DFT results

[r2SCAN+rVV10] NH2/NH-terminated a-Si3N4 (4.3 NH2 nm⁻², 4.3 NH nm⁻²), Cl atom (bonded to Zr; one of 4 alike) of intact adsorbed ZrCl4, at a coverage of 0.86/nm² (remark: one small patch, and a learned potential made the glass; the surface is metastable, as it has a lower form): interatomic distance between bonded Cl and Zr atoms = 2.47 angstrom, height relative to the topmost heavy atom of the surface before adsorption = 0.7 angstrom
[r2SCAN+rVV10] OH-terminated α-quartz SiO2(0001) with 9.7 OH nm⁻² as geminal silanols, Cl atom (bonded to Zr; one of 4 alike) of intact adsorbed ZrCl4, at a coverage of 0.70/nm²: interatomic distance between bonded Cl and Zr atoms = 2.33 angstrom, height relative to the topmost heavy atom of the surface before adsorption = 3.6 angstrom